Within transition-state theory on r²SCAN+rVV10 with PBEsol's prefactor, Co/Co(2 ML)/Cu(100) (single adatom, pseudomorphic film) (remark: not checked against measurements; the added element's arrangement is assumed; the prefactor is assumed, and may be tenfold off) is found to have a single-path rate of place exchange between adatom and surface atom at 25 °C of 5e-10 s⁻¹, a single-path rate of place exchange between adatom and surface atom at 100 °C of 1.2e-05 s⁻¹, a single-path rate of place exchange between adatom and surface atom at 250 °C of 1.3 s⁻¹ and a single-path rate of place exchange between adatom and surface atom at 400 °C of 760 s⁻¹.